Calculated properties

- AgCo3 [Pm-3m]: WC (remark: doubtful: it includes the strain energy of another functional's geometry) mixing enthalpy (reference states: Ag and Co, both in space group Fm-3m) 356.2 meV atom⁻¹